Simulation summary

diffusion of the Ni vacancy along the coincidence interface of Si-terminated NiSi2(111) with Si-terminated 3C-SiC(111), 9:13 coincidence cell, rotation angle 13.9°, SiC strained by 2.9% and 2.9% by r2SCAN meta-GGA (remark: this method missed its lab check; an idealized interface) -> E_segr vs the same defect in bulk NiSi2 (<0 = bound) -0.59 eV
diffusion of the Ni vacancy along the Σ5 (210)[001] symmetric tilt grain boundary in fluorite NiSi2 by DFT (PBEsol) (remark: not checked against measurements) -> E_segr vs the same defect in bulk NiSi2 (<0 = bound) -0.96 eV